Computed values

rock-salt rubidium hydride / GGA-PBE / length of lattice vector a: 6.030 Å / ρ: 2.619 g/cm^3 / mean NN distance: 3.015 Å / average distance d_avg from Rb to the 6 nearest atoms: 3.015 Å [lab value: a = 6.04 Å (NaCl type (B1)), density = 2.59 g/cm³ (rock-salt)]
aluminum nitride, (10-10)-oriented surface, 10.8 Å thick film / TPSS (remark: doubtful: it includes the strain energy of another functional's geometry) / specific surface energy: 2.27 J/m²
Ti2NbN3 (titanium niobium nitride) (I4/mmm), (001)-oriented surface, 19.4 Å thick film / PET-OMAD-S (machine-learned potential) / specific surface energy: 1.32 J/m²
SnS2, neutral Sn vacancy in a sheet, 36-atom cell / GGA-PBE / E_vac − E_CBM: 5.45 eV
SnC (Fm-3m) / PBE+SOC / average DOS within approximately ±0.2 eV of the Fermi level: 0.411 states/eV per atom / ⟨vF⟩: 6.540 10⁵ m/s
AgAlTe2 (I-42d), (110) surface, 13.2 Å film / SCAN (remark: doubtful: it includes the strain energy of another functional's geometry) / specific surface energy: 0.32 J/m²
RbFe2As2 (rubidium iron arsenide) (I4/mmm) / CHGNet 0.3.0 (machine-learned potential) / V/N: 21.6 A^3/atom
1T-tantalum disulfide (P-3m1), 2D form, thickness of 4 layers / WC / average DOS within approximately ±0.2 eV of the Fermi level: 0.485 states/eV per atom
WTiTe4 (tungsten titanium telluride) (P-6m2), Br dopant on a Te site (next to 3 W), 1 out of 16 / LDA / average DOS within approximately ±0.4 eV of the Fermi level: 0.461 states/eV per atom
platinum disulfide, neutral S vacancy defect in a sheet, S-rich, in-plane εxx = εyy = +2%, 36 atoms per cell / SevenNet-0 (machine-learned potential) / energy of formation: 0.29 eV
Pt2Mo-type VNi2 (Immm), (010) surface, 5.3 Å film / LDA / vacuum work function: 4.69 eV
Pb6S3SeTe2 (P2/m), (110)-oriented surface, 3.8 Å thick film / PBE0@PBE / E_vac − E_CBM: 3.39 eV
LiAuSn2 (P-3m1), (10-10) surface, 14.9 Å film / PET-OMAD-S (machine-learned potential) / specific surface energy: 0.65 J/m²
cadmium tin arsenide (R-3m), In dopant on a Sn site, 1 out of 7 / GGA-PBEsol / energy of substitution: 0.12 eV
PbGeSSe (Pmn21), (100)-oriented surface, 4.0 Å thick film / revPBE / IP: 4.58 eV
Y2TaNbO8 (P2) / GGA-PBE (remark: doubtful: it includes the strain energy of another functional's geometry) / ΔEf: -3.24 eV per atom
HfNbC2 (P-6m2), (11-20) surface, 9.6 Å film / GGA-PBEsol (remark: doubtful: it includes the strain energy of another functional's geometry) / specific surface energy: 3.65 J/m²
CrMoN2 (chromium molybdenum nitride) (P63/mmc), Sn dopant on a Mo site, 1 out of 8 / LDA (remark: doubtful) / average DOS within approximately ±0.4 eV of the Fermi level: 0.590 states/eV per atom
beta-MoGe2 (I4/mmm), (001) surface, 16.4 Å film / GGA-PBEsol / mean NN distance: 2.659 Å / vertical distance between the film's topmost and bottommost nuclei: 14.94 Å / shortest interatomic distance d_min: 2.638 Å
ordered Mg0.5Cd0.5S0.5Se0.5 (R3m), (11-20)-oriented surface, 4.2 Å thick film / HSE06 / IP: 6.86 eV
ordered Hf0.5Zr0.5O2 (P21/m), (010)-oriented surface, 5.4 Å thick film / PBE0@PBE / E_vac − E_CBM: 1.61 eV
Ge2N2O (Cmc21), neutral O vacancy defect, supercell size: 30 atoms, reference: pure elements / GGA-PBE / energy of formation: 2.95 eV
intermetallic GdLi (Pm-3m), (110)-oriented surface, 5.2 Å thick film / GGA-PBEsol / vacuum work function: 3.15 eV
BiSbSeTe2 (C2/m), 2D form, 1 layer thick / PET-MAD-S 1.6+D3(BJ) (machine-learned potential) / ΔEf: -0.22 eV per atom